Calculated properties

At the HSE level, Sc3GaO [Pm-3m, no. 221] shows a theoretical band-gap energy of 0.00 eV. According to r2SCAN+rVV10, Tl3Sb2Cl9 [Pnma] has a theoretical band-gap energy of 2.79 eV.